{"compound": "TiN(111) bearing a full monolayer of O on the next N sites, one third of them capped with H, vs. amorphous SiO2 at 4.1 OH/nm²", "system": "initial uptake of MoCl5 after the inhibitor butylphosphonic acid (100 Pa; a layer with a one-molecule gap in each cell wherever it stays), precursor pressure at the surface 10 Pa", "method": "transition-state theory on r²SCAN+rVV10 (no better than guessing on published processes)", "remark": "this method missed its lab check on sticking probabilities; first steps on ideal surfaces, not a film's selectivity; one patch of a glass that a learned potential made; the slab has a lower form; this approach missed its lab check on selectivity; uptake on oxidised TiN is rough", "decades of uptake selectivity, oxidised TiN over SiO2, at 250 °C": 0.9, "decades of uptake selectivity, oxidised TiN over SiO2, at 400 °C": 1.0, "decades of uptake selectivity, oxidised TiN over SiO2, at 550 °C": 1.0}